{"formula": "hexagonal Ti₅Si₃", "case": "Na incorporated on the Ti sublattice (Na_Ti) (15-fold site), 1 in 20", "xc": "BLYP", "density of states within about 0.4 eV of the Fermi energy [states/eV per atom]": 0.736}
{"formula": "K₃ScF₆", "sg": "C2/m, #12", "xc": "DFT (r2SCAN)", "remark": "doubtful", "harmonic average of the effective mass of holes over crystal directions [m_e]": 7.016}
{"formula": "Mn₆Fe₆Co₂Ni", "sg": "Cm, #8", "xc": "DFT (r2SCAN)", "atomic volume [Å³/atom]": 10.2}
{"formula": "YbZn11", "sg": "I41/amd", "case": "neutral Yb-on-Zn antisite (site 2 of 3), 24-atom cell", "xc": "optPBE-vdW", "density of states within about 0.4 eV of the Fermi energy [states/eV per atom]": 0.280}
{"formula": "(100)-oriented YTiGe surface", "sg": "I4/mmm, #139", "case": "8.0 Å film", "xc": "DFT (r2SCAN)", "average distance from each atom to its closest neighbor [Å]": 2.790, "geometric slab thickness excluding atomic radii [Å]": 6.185, "shortest interatomic distance [Å]": 2.701}
{"formula": "BaAl₃GaO₇", "sg": "P6₃, #173", "xc": "hybrid DFT (HSE06)", "θ_D from elastic constants [K]": 626.7}
{"formula": "Ti₅TaAl₆", "sg": "Cmmm, #65", "case": "vanadium incorporated on the Ti sublattice (next to 8 Al, 1 Ta and 3 Ti), 1 in 15", "xc": "DFT (r2SCAN)", "a-axis length [Å]": 5.606, "unit-cell parameter b [Å]": 8.140, "cell length c [Å]": 8.417, "⟨d⟩ from the doped site to its 12 NNs [Å]": 2.801, "relative change in mean atomic volume [%]": -0.721}
{"formula": "BaRu2O8", "sg": "C2/m", "case": "(110) surface, 9.4 Å film", "xc": "DFT (r2SCAN)", "CBM depth below vacuum [eV]": 5.95}
{"formula": "MnPt2Ni9", "case": "(0001) film, about 12 Å thick ({111} on the underlying cubic axes), with Co for the outermost Ni", "xc": "DFT (r2SCAN)", "density of states within about 0.2 eV of the Fermi energy [states/eV per atom]": 0.785, "spin polarization near E_F [%]": -73.30, "largest local magnetic moment (spin contribution) [μ_B]": 3.723}
{"formula": "Hf2TiGeO8", "sg": "P2", "xc": "GW (G0W0@r2SCAN)", "theoretical largest energy gap near the Fermi level [eV]": 5.334, "theoretical gap between the highest occupied and lowest unoccupied levels [eV]": 5.334}
{"formula": "TiSiO4", "sg": "Pmmm", "xc": "MACE-MPA-0 (machine-learned potential)", "heat of formation [eV atom⁻¹]": -2.90}
{"formula": "Sr2MnPt3Si4", "sg": "C222", "case": "Co substituting for Pt (4-fold site), 1 in 9", "xc": "DFT (r2SCAN)", "remark": "doubtful", "density of states within about 0.4 eV of the Fermi energy [states/eV per atom]": 0.442, "spin polarization near E_F [%]": 4.70, "net spin magnetization integrated over the cell [μ_B]": 8.813, "largest local magnetic moment (spin contribution) [μ_B]": 3.611}
{"formula": "TiS2", "case": "sheet", "xc": "MS2", "density of states within about 0.4 eV of the Fermi energy [states/eV per atom]": 0.121}
{"formula": "(101̄0)-oriented Ca₃Mg₃In₂ surface", "sg": "P6̄2m, #189", "case": "6.9 Å film", "xc": "TM", "electron work function [eV]": 3.00}
{"formula": "SnGe₂Si₄", "sg": "C2, #5", "case": "P incorporated on the Si sublattice (P_Si) (site 2 of 8), 1 in 16", "xc": "hybrid DFT (HSE06)", "theoretical largest energy gap near the Fermi level [eV]": 0.321, "theoretical gap between the highest occupied and lowest unoccupied levels [eV]": 0.000}
{"formula": "(100)-oriented K₂MnI₅ surface", "sg": "I4mm, #107", "case": "8.3 Å film", "xc": "TM", "CBM depth below vacuum [eV]": 5.24}
{"formula": "Mg₂Au₂Ag₃", "sg": "C2/m, #12", "xc": "DFT-PBEsol", "atomic volume [Å³/atom]": 17.0}
{"formula": "TiNb₅Co₃Ni₃", "sg": "Imm2, #44", "xc": "DFT (r2SCAN)", "heat of formation [eV atom⁻¹]": -0.12}
{"formula": "Pd₄Ni", "sg": "I4/mmm, #139", "xc": "MEAM (force field)", "lowest zone-centre optic mode frequency (negative when imaginary) [cm-1]": 83.43}
{"formula": "In₃GaSe₃S", "case": "Sn incorporated on the Ga sublattice (Sn_Ga) in a sheet, 1 in 4", "xc": "r2SCAN+rVV10", "theoretical largest energy gap near the Fermi level [eV]": 1.481, "theoretical gap between the highest occupied and lowest unoccupied levels [eV]": 0.000}
{"formula": "Cu₂InSe₂S", "sg": "Cc, #9", "case": "neutral S-on-Se antisite defect (S_Se) (next to 2 Cu and 2 In), 36-atom cell", "xc": "BEEF-vdW", "density of states within about 0.4 eV of the Fermi energy [states/eV per atom]": 0.498}
{"formula": "Mg3Pd4Sb", "sg": "R-3m", "xc": "rVV10", "density of states within about 0.4 eV of the Fermi energy [states/eV per atom]": 0.320}
{"formula": "Hf6IrSb2", "sg": "P31m", "case": "neutral Ir-on-Hf antisite (14-fold site), 27-atom cell, from the pure elements", "xc": "hybrid DFT (HSE06)", "remark": "doubtful: it includes the strain energy of another functional's geometry", "E_f [eV]": 1.07}
{"formula": "corundum-type In2O3", "sg": "R-3c", "case": "P substituting for O, 1 in 18", "xc": "EV93", "net spin magnetization integrated over the cell [μ_B]": 1.002, "largest local magnetic moment (spin contribution) [μ_B]": 0.344}
{"formula": "LiSrP", "sg": "P4/nmm, #129", "xc": "vdW-DF-C09", "theoretical largest energy gap near the Fermi level [eV]": 0.900, "theoretical gap between the highest occupied and lowest unoccupied levels [eV]": 0.900}
{"formula": "RuIr₂Co", "sg": "I4̄m2, #119", "case": "Pt incorporated on the Ru sublattice (Pt_Ru), 20% Pt", "xc": "OFR2", "density of states within about 0.4 eV of the Fermi energy [states/eV per atom]": 1.250}
{"formula": "(001)-oriented HfCoSi₂ surface", "sg": "Cmcm, #63", "case": "13.6 Å film", "xc": "DFT (r2SCAN)", "density of states within about 0.2 eV of the Fermi energy [states/eV per atom]": 0.456}
{"formula": "Ru₂Al₃", "sg": "I4/mmm, #139", "case": "Pt incorporated on the Al sublattice (Pt_Al) (next to 6 Al and 8 Ru), 1 in 15", "xc": "AM05", "remark": "doubtful: it includes the strain energy of another functional's geometry", "energy of substitution [eV]": 1.43}
{"formula": "WMo4S8Se2", "sg": "Cm", "case": "Br substituting for S (site 4 of 8), 1 in 24", "xc": "rVV10", "remark": "doubtful: it relaxed to a cell whose proportions differ from the given one's by over 8%", "energy of substitution [eV]": 1.43}
{"formula": "(112̄0)-oriented KIrS₂ surface", "sg": "R3m, #160", "case": "9.2 Å film", "xc": "HISS+SOC", "theoretical lowest direct bandgap [eV]": 1.787}
{"formula": "Mg4PtSi2", "sg": "R-3m", "case": "(11-20) surface, 8.8 Å film", "xc": "DFT (r2SCAN)", "theoretical band-gap energy [eV]": 0.00}
{"formula": "Sc₃Ga₅N₈", "sg": "I4̄m2, #119", "xc": "hybrid DFT (HSE06)", "strong-absorption onset (α = 10 μm⁻¹) [eV]": 4.650, "reflectivity R(λ = 589 nm) [%]": 16.06, "real part of the complex refractive index at 589 nm": 2.337, "optical constant k at λ = 589 nm": 0.000, "real part of the complex refractive index at 193 nm": 2.985, "optical constant k at λ = 193 nm": 1.593}